{"formula": "orthorhombic Ca3IrO5", "sg": "Pmma", "xc": "r²SCAN+rVV10", "ρ [g/cm³]": 5.16, "energy relative to competing phases [meV atom⁻¹]": 51, "cohesive energy of the solid [eV/atom]": 5.66}